DFT results

Formula; Space group; Theory; Volume [Å³/atom]
InGa2AlSb4; I-4; r²SCAN; 30.5
TiNbMo4; P-3m1; HISS; 15.7